Computed values

Task: estimate the r2SCAN+rVV10 result for one adsorbed O atom on an Al(111) substrate.
Answer: shortest adatom–Al bond length at the saddle point of the hop with the lowest activation energy 1.76 Å, transition-state height above the clean surface's topmost atom, for the lowest-barrier hop 0.92 Å and magnitude of the adatom's Hirshfeld magnetic moment (spin only) at the easiest hop's transition state 0.00 μB